First-principles data

Compound, Space group, Case, Method, Result
W2N, R-3m, -, PBE, DOS within ~0.2 eV of EF 0.570 states/eV per atom; Fermi-surface average of vF 3.893 10⁵ m/s
Ti2ZrPb3O9, Pm, "ε_[010] = -1%, uniaxial", PBEsol, maximum distance from Zr to its first-shell neighbors 2.107 Å; mean ε_trans 0.583 %
CrCuKN2, P-4m2, -, PBEsol, DOS within ~0.2 eV of EF 0.358 states/eV per atom; electron spin polarization in an energy window around EF 56.01 %; largest atomic spin magnetic moment 1.944 μ_B
ordered TiGa0.5Al0.5, P4/mmm, "(001) biaxial strain, ε = +0.75%", LDA, DOS within ~0.2 eV of EF 0.761 states/eV per atom; E_strain 1.136 meV/atom; ⟨σ∥⟩ (tension positive) 1.508 GPa